DFT results

Formula & Symmetry & Case & Theory & Remark & Result & observed \\
\hline
boron arsenide & - & freestanding sheet & PBE & - & cell length a 3.390 angstrom; geometric thickness (center to center of the outermost atoms) 0.000 angstrom & - \\
β-lutetium pyrosilicate(110) & - & film thickness 5.3 Å & PBEsol & - & electron affinity (EA) 2.90 eV & - \\
BiSb3Se3Te3 & No. 6 & neutral antisite selenium on the tellurium sublattice (next to 2 Bi and 1 Sb), 40-site supercell, all Δμ = 0 relative to the elemental phases & PET-MAD-S 1.6+D3(BJ) (machine-learned potential) & - & defect formation energy -0.22 eV & - \\
GeSc2Se2Te2 & No. 160 & neutral antisite selenium on the germanium sublattice, 28-site supercell, all Δμ = 0 relative to the elemental phases & LDA & doubtful: it includes the strain energy of another functional's geometry & defect formation energy 0.61 eV & - \\
TiSSe & No. 160 & - & PET-MAD-S 1.6 (machine-learned potential) & doubtful: it includes the strain energy of another functional's geometry & E_form -1.25 eV per atom & - \\
NbSe2Br2 & No. 2 & freestanding sheet, 1-layer & HSE06 & - & theoretical E_gap 2.01 eV & - \\
ordered Hf0.5Zr0.5O2(010) & No. 11 & film thickness 3.6 Å & PBEsol & - & electron affinity (EA) 2.57 eV & - \\
MoCo2B4(001) & No. 71 & film thickness 6.2 Å & r2SCAN & doubtful: it includes the strain energy of another functional's geometry & γ_surf 2.62 J/m² & - \\
palladium diselenide & No. 205 & - & optB88-vdW & - & near-Fermi-level density of states (DOS, window half-width ≈ 0.4 eV) 0.599 states/eV per atom & - \\
MnNbAs2 & No. 164 & - & PBEsol & - & near-Fermi-level density of states (DOS, window half-width ≈ 0.2 eV) 0.770 states/eV per atom; mean Fermi speed 3.135 10⁵ m/s; spin polarisation near the Fermi level -25.18 %; maximum local spin moment 2.796 Bohr magnetons & - \\
ZrCuSiAs(100) & No. 129 & film thickness 9.1 Å & PBEsol & - & near-Fermi-level density of states (DOS, window half-width ≈ 0.2 eV) 0.403 states/eV per atom & - \\
InBNSb & No. 160 & - & PET-MAD-S 1.6 (machine-learned potential) & - & mean atomic volume 17.4 A^3/atom & - \\
ordered Cd0.5Hg0.5Te(100) & No. 31 & film thickness 9.2 Å & PBEsol+D3 & - & γ_surf 0.36 J/m² & - \\
ordered AlP0.4As0.6 & No. 160 & zinc atom occupying an aluminum lattice site (site 3 of 5), on 1 of 15 sublattice sites & PBEsol & doubtful: it relaxed to a cell whose proportions differ from the given one's by over 8% & ΔE_sub 1.23 eV & - \\
CoPd & - & thin (100)-oriented layer, ~8 Å slab cut parallel to {110} of the cubic parent structure, with Ir occupying the outermost Pd sites & LDA & - & theoretical E_gap 0.00 eV & - \\
Ca2In(010) & No. 62 & film thickness 5.3 Å & PBEsol & doubtful & near-Fermi-level density of states (DOS, window half-width ≈ 0.2 eV) 0.728 states/eV per atom & - \\
HfTiO4 & P-421m & - & HSE06 & - & theoretical E_gap 3.77 eV & HfTiO4 (orthorhombic, Pbcn): optical gap = 3.42 eV (nanostructure, nanocrystalline sputtered film, allowed indirect transition, optical transmission) \\
ordered CdSe0.25S0.75 & No. 215 & - & PBE & - & highest zone-center phonon frequency of the computed cell 260.9 cm⁻¹; mixing enthalpy with respect to F-43m CdSe and F-43m CdS 4.708 meV per atom & - \\
zinc-blende InP & F-43m & (110) surface, 14.5 Å film & PBEsol & - & mean distance to the closest neighbouring atom 2.529 angstrom; separation of the film's two opposite outermost atomic planes 12.93 angstrom; smallest interatomic separation 2.509 angstrom & - \\
ordered In0.5Al0.5P0.5Sb0.5(11-20) & No. 160 & film thickness 6.3 Å & LDA & - & γ_surf 0.58 J/m² & - \\
InAlNSb & No. 160 & tellurium atom occupying an antimony lattice site, on 1 of 7 sublattice sites & PBE & - & cell length a 3.963 angstrom; cell length c 19.80 angstrom; ⟨d⟩ from the doped site to its 4 NNs 2.747 angstrom; ΔV_atom/V_atom 0.755 % & - \\
Na2SeO & P4/mmm & neutral O vacancy, 32-atom cell & PBE & doubtful: the average over energy may be far from the value at the Fermi level itself, and can even change the other way & near-Fermi-level density of states (DOS, window half-width ≈ 0.4 eV) 0.476 states/eV per atom & - \\
Zr4CuHg(101) & No. 123 & film thickness 9.3 Å & PBE & - & mean distance to the closest neighbouring atom 2.932 angstrom; separation of the film's two opposite outermost atomic planes 7.972 angstrom; smallest interatomic separation 2.848 angstrom & - \\
ordered Sc0.5In0.5N(110) & No. 123 & film thickness 4.6 Å & r2SCAN+D3(BJ)-ATM & - & ionisation energy 3.83 eV & - \\
Al2CTe & No. 160 & - & PBE & without LO-TO splitting & ω_max(Γ) 673 cm⁻¹ & - \\
Hf2Ni2Sn & No. 127 & - & PBE & - & cell length a 7.081 angstrom; cell length c 3.388 angstrom; theoretical density 11.59 g/cc; mean distance to the closest neighbouring atom 2.642 angstrom; average distance d_avg from Sn to the 14 nearest atoms 3.076 angstrom & - \\
Ga2AlN3 & Immm & (010) surface, 4.2 Å film & PBEsol & - & mean distance to the closest neighbouring atom 2.050 angstrom; separation of the film's two opposite outermost atomic planes 2.145 angstrom; smallest interatomic separation 2.013 angstrom & - \\
dinickel germanide(10-10) & No. 194 & film thickness 10.3 Å & PBEsol & - & mean distance to the closest neighbouring atom 2.345 angstrom; separation of the film's two opposite outermost atomic planes 9.248 angstrom; smallest interatomic separation 2.224 angstrom & - \\
RuGa3(100) & No. 136 & film thickness 9.6 Å & LDA & - & γ_surf 2.21 J/m² & - \\
ZrSeTe & No. 156 & freestanding sheet, 2 monolayers & PBE+D3(BJ) & - & mean distance to the closest neighbouring atom 2.748 angstrom; geometric thickness (center to center of the outermost atoms) 9.777 angstrom; average spacing between neighboring layers 6.355 angstrom & - \\
Na3Li3Sb2 & P3m1 & (11-20) surface, 10.1 Å film & HSE06@PBE & - & theoretical E_gap 1.26 eV & - \\
Cd4SSe3 & Cm & - & PBEsol0 & - & theoretical largest gap near EF 2.208 eV; theoretical E_LUMO − E_HOMO 2.208 eV & - \\